{"compound": "NbPdSn", "space_group": "No. 216", "method": "DFT (PBEsol)", "cell volume per atom [A^3/atom]": 20}
{"compound": "Tl2Pd5Se6", "space_group": "No. 164", "system": "element: Pd", "method": "r2SCAN meta-GGA", "average screening-induced shift of the palladium 3d5/2 level [eV]": 0.38}